{"formula": "lanthanum platinum antimonide LaPtSb", "sg": "No. 186", "xc": "r²SCAN+rVV10", "unscreened free-carrier plasma energy ħω_p [eV]": 1.77, "smallest eigenvalue of the unscreened plasma frequency tensor [eV]": 1.12, "energy of the lowest plasmon mode [eV]": 12.88, "solar absorptance of an opaque sample [%]": 52, "T_lum (film thickness 10 nm) [%]": 32, "spectral width of the indefinite-permittivity range [eV]": 0.00}
{"formula": "intermetallic YTi6Sn4", "sg": "No. 166", "xc": "r2SCAN meta-GGA", "magnetic moment at the Y site [Bohr magnetons]": -0.04, "magnetic moment at the Ti site [Bohr magnetons]": 0.87}